Simulation summary

compound & space group & system & method & remark & result \\
\hline
SrAg$_3$Ga$_2$ & P6/mmm, no. 191 & - & rMS-RPBEl & - & N(E) within ~0.2 eV of E$_F$ 0.465 states/eV per atom \\
Hg$_5$Cu$_3$ & P4/mmm, no. 123 & - & r2SCAN+SOC & - & N(E) within ~0.2 eV of E$_F$ 0.318 states/eV per atom \\
YGe & P6$_3$/mmc, no. 194 & initial structure: NiAs type & SCAN & - & N(E) within ~0.2 eV of E$_F$ 0.802 states/eV per atom; mean carrier speed at the Fermi energy 4.406 10⁵ m/s \\
AuSnSb & P3m1, no. 156 & - & r2SCAN meta-GGA & - & N(E) within ~0.2 eV of E$_F$ 0.424 states/eV per atom; mean carrier speed at the Fermi energy 11.48 10⁵ m/s; Hill shear modulus 16.72 GPa; VRH Young's modulus 45.63 GPa; Poisson's ratio (Voigt–Reuss–Hill average) 0.364; v$_L$ (polycrystal) 2.846 km s⁻¹ \\
PtCo$_3$Ni & R3m, no. 160 & - & HSEsol & doubtful: the cell isn't fully relaxed & N(E) within ~0.2 eV of E$_F$ 0.362 states/eV per atom; spin polarization near E$_F$ -34.98 %; maximum atom-resolved spin moment 2.247 μB \\
CuTi$_2$Sb$_3$ & P-4m2, no. 115 & - & HSE06 hybrid DFT & - & N(E) within ~0.2 eV of E$_F$ 0.373 states/eV per atom; Hill shear modulus 56.31 GPa; VRH Young's modulus 143.2 GPa; elastic constant C$_{11}$ 167.2 GPa; elastic constant C$_{12}$ 81.11 GPa; elastic constant C$_{13}$ 65.11 GPa \\
tetragonal chromium monoboride & I4$_1$/amd, no. 141 & P = 10 GPa & r2SCAN meta-GGA & - & N(E) within ~0.2 eV of E$_F$ 0.472 states/eV per atom \\
L12 VRh$_3$ & - & (111) biaxial strain, ε = +2.4% & TPSS & - & N(E) within ~0.2 eV of E$_F$ 0.631 states/eV per atom; mean carrier speed at the Fermi energy 4.613 10⁵ m/s; E$_{strain}$ 27.52 meV/atom; mean in-plane stress σ$_∥$ (positive = tensile) 13.12 GPa \\
Ta$_2$TiSiC$_4$ & P3m1, no. 156 & (10-10) biaxial strain, ε = +2% & AM05 & - & N(E) within ~0.2 eV of E$_F$ 0.476 states/eV per atom; E$_{strain}$ 8.479 meV/atom; mean in-plane stress σ$_∥$ (positive = tensile) 5.451 GPa \\
LuPd3 & Pm-3m & - & rev-vdW-DF2 & - & N(E) within ~0.2 eV of E$_F$ 0.620 states/eV per atom; mean carrier speed at the Fermi energy 3.988 10⁵ m/s; Hill shear modulus 66.31 GPa; VRH Young's modulus 173.6 GPa; elastic constant C$_{11}$ 213.0 GPa; elastic constant C$_{12}$ 121.1 GPa \\
MoIrCo & P21/m & - & r2SCAN meta-GGA & - & N(E) within ~0.2 eV of E$_F$ 0.838 states/eV per atom \\
NiRhCu$_3$ & Imm2, no. 44 & in the CoNiCu$_3$ lattice & r2SCAN+rVV10 & - & N(E) within ~0.2 eV of E$_F$ 0.862 states/eV per atom \\
β-PdCu & - & - & SCAN & doubtful: the average over energy may be far from the value at the Fermi level itself, and can even change the other way & N(E) within ~0.2 eV of E$_F$ 0.930 states/eV per atom \\
TiVGe & I4/mmm, no. 139 & - & DFT (PBEsol) & - & N(E) within ~0.2 eV of E$_F$ 0.576 states/eV per atom \\
Y$_4$Pt$_3$Ga & Pmm2, no. 25 & (001) biaxial strain, ε = +2% & r2SCAN meta-GGA & - & N(E) within ~0.2 eV of E$_F$ 0.613 states/eV per atom; E$_{strain}$ 6.656 meV/atom; mean in-plane stress σ$_∥$ (positive = tensile) 2.344 GPa \\
VSCl & C2/m, no. 12 & under uniaxial strain of -2.4% in the [010] direction & r2SCAN-L & doubtful: the average over energy may be far from the value at the Fermi level itself, and can even change the other way & N(E) within ~0.2 eV of E$_F$ 0.698 states/eV per atom \\